Computed values

Within LDA, the (101) surface of V5Cr4Ni (P4/mmm) (11.3 Å film) is found to have a work function of 3.76 eV. A (100) slab of CrRu₂ (Pnma) (film 7.7 angstroms in thickness) was studied in PBEsol, where its work function equals 4.50 eV. The (110) surface of Nb5Cr4Fe (P4/mmm) (6.5 Å film) was studied in PBEsol, where its work function equals 4.60 eV. Within HSE03, a (112̄0) slab of CaScCu₂Ge₂ (P3̄m1) (film 4.2 angstroms in thickness) is found to have a work function of 3.71 eV. A (110) slab of TiTaNbIr (F4̄3m) (film 13.4 angstroms in thickness) was studied in r2SCAN+SOC, where its work function equals 4.43 eV. Within r²SCAN, a (010) film of SrMg₅In₆ (t_film ≈ 7 Å, surface ∥ parent {110}_tet, Sn replacing the outermost In) is found to have a work function of 4.07 eV. A (001) slab of Zr₃Zn₂O (P4₁32) (film 3.6 angstroms in thickness) was studied in PBEsol, where its work function equals 3.48 eV. A (112̄0) slab of VCo₂NiSi₅ (P3m1) (film 5.6 angstroms in thickness) was studied in vdW-DF-C09 (remark: doubtful: the cells may differ in a second way, such as a distortion that only some of them made, so their differences needn't come from the stated change), where its work function equals 4.67 eV. A (101) slab of RuNi₂Al₃ (P4/mmm) (film 5.6 angstroms in thickness) was studied in PBEsol, where its work function equals 4.49 eV. A (100) film of Y₂AuSi₂ (slab thickness of about 10 Å, surface indexed in the ordered cell) was studied in MS0, where its work function equals 3.00 eV. Within PBEsol, a (100) film of Sr₂IrO₃ (ca. 7 Å thick, in the ordered crystal's own setting, outermost Ir sites occupied by Co) (remark: doubtful) is found to have a work function of 2.64 eV. A (112̄0) slab of TaCo₂NiSi₅ (P3m1) (film 7.6 angstroms in thickness) was studied in PBEsol, where its work function equals 4.79 eV.